Computed values

We ran transition-state theory on ωB97M-V//r2SCAN+rVV10 on the reaction PH2(tBu) → C4H10P* + H* (by P-H scission, with the H going to the surface's O; PH2(tBu) = (tert-butyl)phosphine) on a-Al₂O₃ slab with 7.2 surface OH per nm² (1.11 nm² surface unit cell, gas-phase pressure of 10 Pa) (remark: r2SCAN+rVV10 missed its lab check on sticking probabilities; a lower path may exist; one patch of a glass that a learned potential made; the product can fall back, so it assumes a further step that takes 1 s; the slab has a lower form) and found that its base-10 logarithm of the per-site net rate in s⁻¹ at 150 °C, assuming no competing reactions is -17.3, its base-10 logarithm of the per-site net rate in s⁻¹ at 250 °C, assuming no competing reactions is -16.6, its base-10 logarithm of the per-site net rate in s⁻¹ at 350 °C, assuming no competing reactions is -16.0 and its base-10 logarithm of the per-site net rate in s⁻¹ at 450 °C, assuming no competing reactions is -15.6.
When one adsorbed Ir atom at an A-type step (square, {100}-like step face) on Ir(111) is calculated with transition-state theory on RPBE with r2SCAN+rVV10's prefactor (remark: the same calculation in r2SCAN+rVV10 missed its lab check on barriers), the k_hop,down per path (T = 25 °C) is 170000 s⁻¹, the k_hop,down per path (T = 100 °C) is 4.5e+06 s⁻¹, the k_hop,down per path (T = 250 °C) is 1.9e+08 s⁻¹ and the k_hop,down per path (T = 400 °C) is 1.5e+09 s⁻¹.
We ran r2SCAN+rVV10 on rescaled rev-vdW-DF2 geometries on Ni/Si-terminated NiSi(010) with one Ni atom 3.3 Å below the surface replaced by W (b < a < c setting) (remark: the same calculation in rev-vdW-DF2 missed its lab check on pure metals) and found that its W_Ni defect formation energy (μ_W from solid W, μ_Ni from ferromagnetic bulk Ni) is 2.17 eV and its ΔE_seg (this site minus the equivalent site at 5.0 Å depth) is -0.15 eV.
When threefold-coordinated Si atom bonded to two Si and one O, close to the Al₂O₃/Si(001) interface (0.6 Å into the Si from interface 1, the upper (001) face of Si against Al2O3, total charge 0, reaction: Si• + HF → Si-F + H) is calculated with HISS (remark: one path at one site in one model; the released atom ends up bonded, not free; not checked against measurements), the ΔE = E_final − E_initial is -0.21 eV.
When a suspended (110)-oriented film, 1.4 nm in thickness, of Ta (Im3̄m) (d = 6 ML, current parallel to [11̄1̄], T = 300 K) is calculated with r2SCAN meta-GGA (remark: not checked against measurements), the width-normalised Sharvin conductance GSh/W is 24.1 G₀/nm, the specific ballistic conductance Gb/A is 1.33 ×10¹⁵ S/m², the ballistic conductance per unit area relative to bulk is 0.780 and the conductivity relative to bulk at the same constant relaxation time is 0.616.
We ran LAK on r2SCAN geometries on an O atom (bonded to 4 In; to 3 In without the defect; 2.60 Å from the defect) at interstitial H (charge -1; as H on metal; nearest metals In at 1.8 Å, In at 1.9 Å, In at 2.6 Å, Zn at 3.2 Å and In at 3.6 Å) in amorphous InGaZnO4 (cooled at 270 K/ps) (remark: such values missed their lab check; a learned potential made the glass; usually not the lowest form at this charge) and found that its ¹⁷O quadrupole coupling C_Q (eQV_zz/h) is 1.43 MHz.
We ran DFT (PBEsol) on orthorhombic PtGe (r2SCAN-relaxed structure, b < a < c) and found that its G/A (ballistic) across (111) is 0.426 ×10¹⁵ S/m².
When AlH₃Br(ads) → AlH₃(ads) + Br(ads) on Al-terminated Al₃Ta(110) is calculated with optB88-vdW//rev-vdW-DF2 (remark: the same calculation in rev-vdW-DF2 missed its lab check), the reaction barrier measured from the adsorbed reactant is 0.11 eV.
We ran r2SCAN meta-GGA on HfO₂:Ca (Pca2₁, 3.12% cation-site substitution, 1.56% of O sites vacant for charge balance) (film orientation (111), biaxial strain -3%, one Hf₃₁CaO₆₃ SQS, switching path: uniform, via Pbcm, oxygen through the cation planes) (remark: not checked against measurements) and found that its ΔEsw (switching barrier) is 150.5 meV per formula unit, its energy of the switched state referenced to the as-built state, dopants staying on the same sites is 1.0 meV per formula unit and its ferroelectric polarization Ps along c, half of the total reversal 2P_s is 66.1 μC/cm2.
We ran HSE06 hybrid DFT on carbon adatom on a free-standing trigonal-prismatic (2H) WSe₂ monolayer (remark: the same atoms are lower as another defect; such values missed their lab check) and found that its (0/-) CTL above the VBM is 2.11 eV, its (0/-) CTL below the CBM is -0.03 eV and its position of the 0/-1 defect transition level relative to E_vac is -3.37 eV.
We ran CCSD(T)//ωB97X-D3(BJ) on the gas-phase dissociative ionization e⁻ + WF4Cl → WF4⁺ + Cl + 2 e⁻ (remark: not checked against measurements) and found that its thermochemical threshold at 0 K is 12.22 eV.
We ran binary-encounter-Bethe (BEB) theory on Hartree-Fock orbitals with an ωB97M-V threshold on gaseous Ge(CH2Ph)Cl3 (name: (benzyl)trichlorogermane) (remark: not checked against measurements) and found that its total electron ionization cross section at 70 eV is 26.0 Å², its total electron ionization cross section at 100 eV is 25.2 Å², its total electron ionization cross section at 200 eV is 19.7 Å², its total electron ionization cross section at 500 eV is 11.5 Å² and its total electron ionization cross section at 1000 eV is 6.91 Å².
We ran ωB97M-V//ωB97X-D3(BJ) on the dissociation of rearranged Rh(O)H₂⁺ into Rh(O)H and H⁺ in the gas phase (remark: not checked against measurements) and found that its dissociation energy at 0 K is 7.39 eV.
When a surface Ti atom (bonded to 5 N, and to C of the adsorbate; 0.1 Å below the adsorbate-free surface's top heavy atom; one of 2 alike) beside intact adsorbed CoCp(CO)2 on clean TiN(100) (at a coverage of 0.86/nm²) is calculated with PBEsol ΔSCF on r2SCAN+rVV10 geometries (remark: its lab check passed, but had no case like this; partly dissociated, with a bond stretched by over 18%), the ΔBE(Ti 2p3/2) vs. the substrate peak is 0.07 eV.
We ran r2SCAN+rVV10 on wurtzite AlN with Gd on 33.3% of the cation sites ((0001) film at +1% biaxial strain, one quasi-random Al32Gd16N48 cell, uniform polarization reversal through the layered hexagonal structure) (remark: 4f levels left out) and found that its transition-state cell volume normalized per cation site is 24.70 Å^3, its transition-state c/a ratio is 1.473 and its calculated band-gap energy (at the transition state) is 1.74 eV.
We ran r2SCAN+rVV10 on P42/nmc-phase Hf₀.₅Zr₀.₅O₂ whose cation sites are 9.38% Be and whose O sites are 4.69% vacant, the vacancies compensating the dopant (fully relaxed, single Zr₁₅Hf₁₄Be₃O₆₁ SQS) (remark: this method missed its lab check; the tetragonal cell is distorted, and is tetragonal only on average) and found that its average clamped static dielectric constant is 30.7, its smallest principal value of εr^S (static) is 22.9, its intermediate principal clamped static permittivity ε^S is 31.1 and its highest principal static k value at fixed strain is 38.1.
When the gas-phase reaction FeCpCl(CO)2 → FeCp(CO)2 + Cl is calculated with PBE0-D3(BJ), the bond dissociation enthalpy (BDE) at 298 K is 280.5 kJ mol⁻¹ and the ΔS(298 K, 1 bar) for the reaction is 143 J/(mol K).
When a Si dangling bond (three Si back-bonds) near the interface of SiO₂ on Si₀.₇₅Ge₀.₂₅(001) coherently strained to Si (0.8 Å into the Si0.75Ge0.25 from interface 2, total charge 0, reaction: Si• + HF → Si-F + H) is calculated with HISS + transition-state theory with a kT/h prefactor (remark: one path at one site in one model; the released atom ends up bonded, not free; not checked against measurements), the log10 kf (kf in s⁻¹, ZPE-corrected) at 125 °C is -0.7 and the log10 kf (kf in s⁻¹, ZPE-corrected) at 400 °C is 5.1.
When the aqueous Ge–O cleavage reaction between F⁻ and Ge(OH)₃-OSiH₃ (a molecular model of the oxide of SiGe) (3 additional explicit H₂O, etchant at 1 mol L⁻¹, associative reaction path) is calculated with DLPNO-CCSD(T)/CBS//B3LYP-D4 plus ωB97M-V/SMD solvation (remark: this method missed its lab check), the overall free-energy barrier ΔG‡ (25 °C, largest climb from the reactants or any earlier minimum) is 59.9 kJ mol⁻¹ and the log10 of the Eyring rate constant per bond (s⁻¹) at 25 °C and 1 M etchant is 2.3.
When H₂O on clean Ti(0001) (adsorbed without dissociation, 0.84/nm²) is calculated with r2SCAN+rVV10 (remark: the slab's magnetism is unchecked; the slab's magnetism is probably much exaggerated; at best metastable, as a reacted form is lower in r2SCAN+rVV10), the adsorption-induced work function change is -0.46 eV and the absolute value of the Hirshfeld magnetic moment on the adsorbate is 0.17 μB.
We ran HISS on the point defect Auᵢ in 4H-SiC (net spin moment: 0 μB for charge +1, 1 μB for charge 0, metastable defect configuration for charge +1) (remark: one charge is never the lowest (negative U); such values missed their lab check) and found that its vertical emission energy for radiative capture of an electron by the defect in charge state +1 is 0.53 eV, its vertical photoionization energy for electron emission from charge state 0 is 2.14 eV, its vertical emission energy for radiative capture of a hole by the defect in charge state 0 is 1.54 eV and its Franck-Condon photoionization energy for hole release from charge +1 is 3.15 eV.
We ran r2SCAN with HSE06 band edges on the point defect Taᵢ in rutile GeO₂ (P4₂/mnm) (each chemical potential set to the energy per atom of the pure element) (remark: a lower state may be missing; an unsure finite-size correction; not checked against measurements) and found that its E_form (EF at midgap) is 0.74 eV and its favoured charge state with the Fermi energy at the middle of the band gap is 5 e.
We ran r2SCAN-D4//PBE0-D3(BJ) on the gas-phase reaction HMe-amd → CH3NCCH2 + CH3NH2 (HMe-amd: N,N'-dimethylacetamidine) (remark: the same calculation in ωB97M-V missed its lab check on main-group barriers) and found that its Eyring activation enthalpy at 298 K (single step) is 297.8 kJ mol⁻¹.
We ran B2GP-PLYP-D3(BJ)//ωB97X-D3(BJ) on OH⁻ formation from InF₂(OH) by gas-phase DEA with loss of neutral InF₂ (remark: not checked against measurements) and found that its thermochemical threshold at 0 K is 1.64 eV.